Calculated properties

Calculations on a (100)-oriented surface of Pt7SnSb2 (I4/mmm) (4.0-Å-thick slab) with rev-vdW-DF2 (remark: doubtful: it includes the strain energy of another functional's geometry) yield a surface energy of 1.40 J/m2.
With HSE06, we obtain for a (11-20)-oriented surface of Cd2In2O5 (R3m) (3.5-Å-thick slab) a surface energy of 0.70 J/m2.
With PBEsol, we obtain for the (010) surface of Ru5Rh (Cm) (4.0 Å film) a surface energy of 3.50 J/m2.
With PET-OMAD-S (machine-learned potential), we obtain for a (001)-oriented surface of CrB-type SrGe (Cmcm) (14.5-Å-thick slab) a surface energy of 0.63 J/m2.
Calculations on a (11-20)-oriented surface of ScZrSnC (P-6m2) (8.3-Å-thick slab) with BEEF-vdW (remark: doubtful: it includes the strain energy of another functional's geometry) yield a surface energy of 1.80 J/m2.
Calculations on the (100) surface of GaAs (P42/mnm) (17.3 Å film) with r²SCAN yield a surface energy of 0.46 J/m2. Experimentally, GaAs (F-43m) has a surface energy of 0.73 J/m² (single crystal, (110) face, indentation bend fracture).
Calculations on a (010)-oriented surface of PdCu5Zn6 (Cmmm) (17.2-Å-thick slab) with PBEsol yield a surface energy of 1.56 J/m2.
With HSEsol, we obtain for the (001) surface of Ir5Rh4 (I4/mmm) (7.6 Å film) (remark: doubtful: it includes the strain energy of another functional's geometry) a surface energy of 3.51 J/m2.
Calculations on a (110)-oriented surface of ScAgCuIn (F-43m) (13.8-Å-thick slab) with HSE12 (remark: doubtful: it includes the strain energy of another functional's geometry) yield a surface energy of 1.30 J/m2.
With PET-OMat-S (machine-learned potential), we obtain for a (100)-oriented surface of CeOsSi3 (I4mm) (6.2-Å-thick slab) a surface energy of 1.39 J/m2.
Calculations on a (11-20)-oriented surface of Cd2Zn2S3Se (R3m) (6.0-Å-thick slab) with r²SCAN yield a surface energy of 0.47 J/m2.
Calculations on a (010)-oriented surface of Sc5TiAs6 (C2/m) (11.4-Å-thick slab) with HSE06 (remark: doubtful: it includes the strain energy of another functional's geometry) yield a surface energy of 1.40 J/m2.
With HSE06, we obtain for a (010)-oriented surface of Cu2O3 (Fdd2) (11.9-Å-thick slab) a surface energy of 1.30 J/m2.
With LDA, we obtain for a (110)-oriented surface of zinc-blende ZnTe (17.1-Å-thick slab) a surface energy of 0.42 J/m2. In the lab, it shows a surface energy of 0.56 J/m² ((110) face, fracture energy, fracture experiments).
With r²SCAN, we obtain for the (10-10) surface of YNi2In (P63/mmc) (3.8 Å film) a surface energy of 1.67 J/m2.
Calculations on a (001)-oriented surface of Cr (Pm-3n) (6.2-Å-thick slab) with HSE06 (remark: doubtful: it includes the strain energy of another functional's geometry) yield a surface energy of 4.07 J/m2. As measured, Cr (phase not stated) has a mean surface energy of 2.3 J/m² (at melting point).